Computed values

SnPI in Cm | PET-MAD-S 1.6+D3(BJ) (machine-learned potential) | bulk modulus B: 26 GPa
InGaPSb in R3m, at 3 gigapascals | MACE-MPA-0 (machine-learned potential) | bulk modulus B: 70 GPa
CoNiAl in I4mm | SevenNet-l3i5 (machine-learned potential) (remark: doubtful: it relaxed to a cell whose proportions differ from the given one's by over 8%) | bulk modulus B: 172 GPa
SnGeO₄ in Cmmm | MACE-MPA-0 (machine-learned potential) | bulk modulus B: 190 GPa
In₆N₅P in P3m1 | PET-OMat-S (machine-learned potential) | bulk modulus B: 102 GPa
Ti₂GeO₆ in C222 | rigid-ion Morse (force field) | bulk modulus B: 98 GPa
face-centered cubic Au | PET-OMAD-S (machine-learned potential) | bulk modulus B: 161 GPa; vs lab value: bulk modulus = 166 GPa (fcc)
CoPtCu₂ in P4mm | MACE-MPA-0 (machine-learned potential) | bulk modulus B: 164 GPa
CrFe₂ in Fmmm | MEAM (force field) | bulk modulus B: 185 GPa
Sn₄S₃Se₅ in Cm | PET-OMAD-S+D3(BJ) (machine-learned potential) | bulk modulus B: 42 GPa
Al₃PAs₂ in Imm2 | SevenNet-0 (machine-learned potential) | bulk modulus B: 79 GPa
GeTiCSn in P3m1 | PET-OMAD-S (machine-learned potential) | bulk modulus B: 90 GPa
Zn₂InN in Cmcm | PET-MAD-S 1.6 (machine-learned potential) | bulk modulus B: 74 GPa
Ga5SbP2As4 in R3 | MACE-MPA-0 (machine-learned potential) | bulk modulus B: 55 GPa
TiIr₂Al in P4/mmm | MACE-MPA-0 (machine-learned potential) | bulk modulus B: 261 GPa
NbPtSi₂ in P4/mmm | PET-OMat-S (machine-learned potential) | bulk modulus B: 181 GPa